Calculated properties

Calculations on a nanosheet of Ge<sub>4</sub>SSe<sub>2</sub>Te with r2SCAN (remark: doubtful: it includes the strain energy of another functional's geometry) yield a formation energy of -0.08 eV/atom.
Calculations on a (0001) slab of low quartz (SiO<sub>2</sub>) (9.1-Å-thick slab) with r2SCAN yield an ionization potential of 8.71 eV. In the lab, SiO2 (amorphous) shows an ionisation energy of 9.4 eV.